The band of the O-H stretch of weakly hydrogen-bonded OH bonded to Si (one mode per cell) at the reacting site before the step O-MoCl4* + H2S → O-MoCl3(SH)* + HCl (earlier: MoCl5 binds at O-H and loses Cl as HCl) on α-cristobalite SiO<sub>2</sub>(101) surface with 4.9 single silanol groups per nm² (1.6 nm² surface cell) was studied in r2SCAN+rVV10 (remark: not checked against measurements), where its I<sub>IR</sub> per cell (E ⊥ surface) equals 20 km/mol.

The band of the bend of SiH bonded to three Si (6 modes per cell) at the reacting site before the step Si-H* + Hf(NEtMe)4 → Si-Hf(NEtMe)3* + HNEtMe on Si(100)-(2×1), with one H on each dimer atom (1.2 nm² cell) was studied in r2SCAN+rVV10 (remark: not checked against measurements), where its I<sub>IR</sub> per cell (E ⊥ surface) equals 0.7 km/mol.

Within r2SCAN+rVV10, the band of the antisymmetric Si-C stretch of CH3 bonded to Si (mixed with the rock of CH3 bonded to Si; skeletal bend at Si bonded to two C and two O; one mode per cell) at the reacting site after the step O-H* + O-SiMe2(NMe2)* → (O)2SiMe2* + HNMe2 (earlier: SiMe2(NMe2)2 binds at O-H and loses NMe2 as HNMe2) on amorphous InGaZnO<sub>4</sub> with a surface OH density of 6.9 nm⁻² (1.2 nm² surface cell) (remark: not checked against measurements; one small patch, and a learned potential made the glass; the product may have lower forms) is found to have an I<sub>IR</sub> per cell (E ⊥ surface) of 33 km/mol.